formula  case  functional  remark  result
wurtzite gallium mononitride  (F(i)–P(N)) defect complex, charge +3, C1 symmetry, local vibrational mode: the 2nd highest of 5, in a phonon gap  DFT (r2SCAN)  the structure may be metastable in r2SCAN  fractional contribution to the kinetic energy of the mode from one nitrogen atom located 1.78 Å from the defect phosphorus 0.44; fractional contribution to the kinetic energy of the mode from one nitrogen atom located 1.71 Å from the defect phosphorus 0.29; mode kinetic energy fraction on the defect P 0.06; mode kinetic energy fraction on the defect F 0.05
A-lanthanum sesquioxide  (H(i)–Al(La)) defect complex, charge +1, C1 but nearly Cs symmetry, local vibrational mode: the 3rd highest of 7, shared by the defect's Al and H  DFT (r2SCAN)  -  mode kinetic energy fraction on the defect Al 0.36; mode kinetic energy fraction on O at 1.79 Å from the defect Al atom (higher value of 2 such neighbors) 0.23; mode kinetic energy fraction on the defect H 0.18; fractional contribution to the mode's kinetic energy from the smaller contributor of 2 oxygen atoms 1.79 Å from the defect's aluminum 0.11; fractional contribution to the kinetic energy of the mode from one oxygen atom located 1.80 Å from the defect aluminum 0.03; angle between the c axis and the displacement of the defect Al atom 79 deg